First-principles data

At the DFT-PBE level, triclinic VKF3 (P-1) shows a maximum local magnetic moment of 2.05 μB, a net magnetization of 0.00 T and an energy gain of the FM state over the most stable alternative spin configuration of -199 meV per magnetic atom.